Computed values

| Formula | Space group | Method | Volume per atom [Å³ per atom] |
|---|---|---|---|
| W2RuCo2Si4 | P3m1 | DFT (r2SCAN) | 14.4 |